substrate-free HfO₂ film with a thickness of 4 cation layers, cut parallel to the (011) plane of the polar Pca21 crystal, 3 adsorbed H₂O per face in a 37 Å² cell, negative face given 1 H⁺ taken from the positive face, polar direction c
functional: r²SCAN+rVV10
remark: not checked against measurements; some molecules are loosely bound and turn easily; sensitive to the arrangement of H; the k-mesh can miss a band edge
ionization potential of the positively poled surface: 6.54 eV
IP (P⁻ surface): 6.68 eV
EA of the positively polarized surface: 1.54 eV
electron affinity of the negative polar surface: 1.68 eV
theoretical band gap (counting any surface states): 5.00 eV

a free-standing (010) film of 6 cation layers cut from monoclinic (P21/c) Hf0.5Zr0.5O2, Hf and Zr in alternate planes, with 2 × (O replaced by 2 F) on each face per 27 Å² cell
functional: HSE06 on r²SCAN+rVV10 geometries
remark: this method missed its lab check; the k-mesh can miss a band edge
IE from the bulk valence band edge (two-face mean): 9.89 eV

substrate-free ZrO₂ film with a thickness of 6 cation layers, cut parallel to the (001) plane of the polar Pca21 crystal, polar axis c, each side gains 2 H₂O for every 27 Å² cell, face names follow the film's polarization when cut
functional: r²SCAN+rVV10
remark: not checked against measurements; the film left that phase as it relaxed, and what it became depends on the search; sensitive to the arrangement of H; the k-mesh can miss a band edge
ionization potential of the positively poled surface: 5.23 eV
IP (P⁻ surface): 5.57 eV
EA of the positively polarized surface: 0.69 eV
electron affinity of the negative polar surface: 1.03 eV
theoretical band gap (counting any surface states): 4.54 eV